First-principles data

Formula & Space group & System & Method & WF [eV] \\
\hline
Sr$_2$Y$_3$Te$_6$ & C2/m & (021) face & r2SCAN+rVV10 & 3.11 \\
CoPtAl & Cmcm & (001) face & r2SCAN meta-GGA & 4.34 \\
Hf$_4$GaSi & P4/mcc & (101) face & r2SCAN meta-GGA & 3.62 \\
AgTe$_5$ & Cmcm & (110) face & r2SCAN+rVV10 & 4.79 \\
Y4Pd3Ga16 & P4/mmm & (113) surface & r2SCAN meta-GGA & 4.07 \\
ScMg$_3$Pt$_4$ & Pmma & (221) face & r2SCAN meta-GGA & 4.21 \\
Rh4ZnSi2 & C2/m & (401) surface & r2SCAN meta-GGA & 4.61 \\
Y3Co2Ge7 & Cmmm & (100) surface, no spin & r2SCAN meta-GGA & 4.11 \\